First-principles data

When the (11-20) surface plane of wurtzite indium(III) antimonide (4.7 Å thick film) is calculated with DFT (LDA), the ionization potential (IP) is 5.1 eV. Experimentally, InSb (F-43m) has an ionisation energy of 4.77 eV. When SnSi3O8 (Cmmm, #65) is calculated with DFT-HSE06, the calculated largest Eg near the Fermi energy is 5.477 eV and the calculated E_LUMO − E_HOMO is 5.477 eV. We ran WC on tetraindium triselenide (Pnnm, #58) (remark: doubtful: it includes the strain energy of another functional's geometry) and found that its enthalpy of formation is -0.4 eV per atom. When the (100) surface plane of GaAl2P2N (Imm2, #44) (7.2 Å thick film) is calculated with DFT-PBEsol, the ionization potential (IP) is 5.2 eV. We ran PET-OMat-S+D3(BJ) (machine-learned potential) on SnGe2N4 (P21/m, #11) and found that its enthalpy of formation is 0.0 eV per atom. We ran HSE06@PBE on the (100) surface of In2SeS (Pmn21) (4.0 Å film) and found that its calculated direct gap Eg,dir is 2.039 eV. We ran PW91 on SnSi3 (P3m1, #156) (remark: doubtful: it includes the strain energy of another functional's geometry) and found that its enthalpy of formation is 0.2 eV per atom. We ran DFT-PBEsol on Ge_Si (next to 3 Mo, 5 Si and 2 W) in W2MoSi6 (Fmmm, #69) (1/18 substitution) and found that its substitution energy E_sub is 0.7 eV.